Simulation summary

When Bi in Si(001) at −2% strain under Br at Δμ = −0.42 eV is calculated with LDA, the surface energy is 0.674 J/m², the clearing potential is -1.08 eV, the mean surface stress is 0.273 N/m, the distance to a phase boundary is 0.66 eV and the segregation energy is -1.88 eV.